Simulation summary

- GaB₂As₃ (P3m1, no. 156), neutral interstitial fluorine, 36-atom simulation cell, with respect to the elemental phases: r²SCAN formation enthalpy -2.43 eV
- Hf₆S₁₀TeSe, two-dimensional structure: HSE06 electron affinity (EA) 4.80 eV
- B₂NP(112̄0) surface (R3m, no. 160), 5.8 Å thick film: GGA-PBE (remark: doubtful: the cells may differ in a second way, such as a distortion that only some of them made, so their differences needn't come from the stated change) electron affinity (EA) 4.09 eV
- WSeTe (R3m, no. 160), two-dimensional structure, 4-layer: PBE+D3(BJ) (remark: doubtful) work function 3.14 eV